Simulation summary

Within HISS, N on O's site near the interface of amorphous SiO2 on amorphous InGaZnO4 (1.3 Å into the amorphous InGaZnO4 from interface 1) (remark: one site in one model; the glass itself may hold the carrier; includes a wider rearrangement of the stack; an unsure charge correction; its depth differs with its charge; the same calculation in HSE06 missed its lab check) is found to have a (+3/0) charge transition level above the VBM of amorphous InGaZnO$_4$ of 2.56 eV and a (+2/0) charge transition level above the VBM of amorphous InGaZnO$_4$ of 2.64 eV.